Computed values

r2SCAN molecular dynamics predicts that the recoil ejection of I from the surface of H/Si(100)-(2×1) (1 H per dimer atom, then H → I at 1.7 nm⁻²) (kick along the outward normal to the I atom, which has 1 I-Si bond to the surface and is outermost, 1.18 nm² cell at 0 K, one trajectory after a recoil of 4.348 eV) has a normal component of the I kinetic energy after 20.59 fs of 3.72 eV, a normal component of the I kinetic energy after 42.59 fs of 2.78 eV, a normal component of the I kinetic energy after 71.19 fs of 1.78 eV, a normal component of the I kinetic energy after 104.19 fs of 1.03 eV and a normal component of the I kinetic energy after 150.39 fs of 0.66 eV.